Mg₃Na₂P₂S (space group P4/mmm, #123) / PET-OMAD-S (machine-learned potential) / wavenumber of the lowest-lying optical phonon at the Brillouin zone centre (negative if imaginary): 95.41 1/cm